[PBEsol] cinnabar-type CdTe, P atom occupying a Cd lattice site (P_Cd), 1 in 12 (remark: doubtful): energy of substitution = 2.03 eV
[PET-OMAD-S (machine-learned potential)] orthorhombic RuRh5Al6 (space group Immm, orthorhombic), Ga atom occupying an Al lattice site (Ga_Al) (next to 6 Rh and 2 Ru), 1 in 12: energy of substitution = 0.71 eV
[MACE-MPA-0 (machine-learned potential)] CoPtNi2Al2 (space group P4mm), Ru substituting for Co, 1 in 4 (remark: doubtful: it relaxed to a cell whose proportions differ from the given one's by over 8%): energy of substitution = 0.26 eV
[r2SCAN] wurtzite-stannite Cu2HgSiS4, Be atom occupying a Si lattice site (Be_Si), 1 in 4: energy of substitution = 0.38 eV